Simulation summary

GGA-PBEsol gives HfPtGe (space group Pnma) a formation energy of -1.0 eV atom⁻¹.
GGA-PBEsol gives YbAu3 (space group Pmmn, No. 59) a formation energy of -0.6 eV atom⁻¹.
B3LYP gives Ba7NiTa16O48 (space group C2, No. 5) (nonmagnetic calculation) a V/N of 16 A^3/atom.
r2SCAN meta-GGA gives the (10-12) facet of LaRhTeO6 (space group P-31c, No. 163) a surface formation energy of 1.2 J/m².
r2SCAN meta-GGA gives the (103) facet of CaPd5Ge2 (space group Immm, No. 71) a surface formation energy of 1.1 J/m².
r2SCAN meta-GGA predicts that CaY2O4 (space group Cmcm, No. 63) has a K_0 of 130 GPa.
r2SCAN meta-GGA gives Zr3NbC2N2 (space group R-3m) a K_0 of 259 GPa.
r2SCAN meta-GGA predicts that the (100) facet of AgSe2 (space group Pa-3, No. 205) has a surface formation energy of 0.2 J/m².
r2SCAN+U predicts that Ni5ZrO4(BO3)2 (space group Pmc2_1, No. 26) has a computed E_g^dir of 1.96 eV.
r2SCAN meta-GGA gives the (001) surface of Hf2VTe2 (space group I4/mmm) (slab: large) an E_ads(H) from r2SCAN of 0.46 eV, a *OOH adsorption energy ΔE from r2SCAN of 3.981 eV and a r2SCAN adsorption energy of H relative to that of OOH of -3.52 eV.
r2SCAN+U predicts that Na2Zn11Mo12O48 (space group P1, No. 1) has a V/N of 14 A^3/atom.
r2SCAN meta-GGA predicts that Fe5(PO4)4 (space group P-1, No. 2) has a V/N of 11 A^3/atom.